Simulation summary

According to r2SCAN meta-GGA, MgCd2S3 (Cmc21) has a distance to the convex hull of 8 meV atom⁻¹, a cohesive energy of the solid of 3.21 eV/atom and a crystal density of 3.91 g cm⁻³.
At the HSE06+SOC level, ZnRh₂Se₄ (Fd3̄m, No. 227) shows an undoped Seebeck coefficient α at 600 K (scattering rate ∝ DOS) of -955 μV K⁻¹ and an undoped Seebeck coefficient α at 900 K (scattering rate ∝ DOS) of -639 μV K⁻¹.